Crystal  Functional  Closest N(ads)–Ta(surf) contact [angstrom]  Internal N-H bond length of the adsorbate [angstrom]  N-N bond length of the adsorbed species [angstrom]
NHNH adsorbed on the N termination of epsilon-TaN(10-11)  rev-vdW-DF2  2.13  1.02  1.45